Calculated properties

According to HSE, a Si dangling bond (backed by three Si, a centre of the Pb family) with added F near the interface of Si(001)/Si2N2O interface (0.9 Å from interface 1 on the Si side) (remark: one site in one model; the site was built around H, so may be tight; a lower structure may be missing; not checked against measurements) has an Eb(F) at constant q = 0 (vs. free F atom, Eb > 0 means bound) of 5.34 eV, a binding energy referenced to a single F atom in vacuum (p-type limit with EF at the Si VBM, positive for exothermic binding) of 5.21 eV, a fluorine binding energy referenced to the free atom for a Fermi level in the middle of the silicon band gap (positive when bound) of 5.34 eV and a binding energy relative to an isolated F atom with the Fermi level at the Si conduction band minimum (positive = bound) of 5.32 eV. According to r2SCAN+rVV10, the reaction Ta-O + HBr → Ta-Br + H-O of one molecule with one Ta-O bond in amorphous Ta2O5 (at one 1.9 Å bond picked for a low transition state and for a low product, with the attacked Ta bonded to 5 O, and the leaving O to 2 Ta at an angle of 147° to the bond, at the transition state) (remark: a learned potential made the glass; the attacked bond doesn't fully break) has a Bader charge on the attacked Ta atom of 2.92 e, a Bader charge on the leaving O atom of -1.20 e, an atoms-in-molecules (AIM) net charge of the molecule's bromine of -0.35 e and a partial charge (Bader) on the transferred H of 0.33 e.